Calculated properties

crystal	case	method	remark	Zn 1s binding energy shift in the initial-state approximation, relative to the Zn mean in the pristine film [eV]	initial-state Zn 1s core-level binding energy shift relative to the same atom in the defect-free structure [eV]
amorphous In-Ga-Zn oxide (In:Ga:Zn = 2:1:3)	Zn atom (neighbours O at 1.94, 1.98 and 2.01 Å; H at 1.67 Å; nearest metal Zn at 2.79 Å; 1.67 Å from the defect) at an O vacancy holding one H (charge +1; as H on metal; the missing O was bonded to 1 In and 2 Zn; nearest metals Zn at 1.8 Å, In at 2.0 Å, Zn at 2.6 Å, Zn at 3.4 Å and Zn at 3.4 Å)	r2SCAN	not checked against measurements; a learned potential made the glass; without the cell's charged background, about 0.2 eV higher per unit of positive charge; with the core hole its sign may differ	0.89	0.99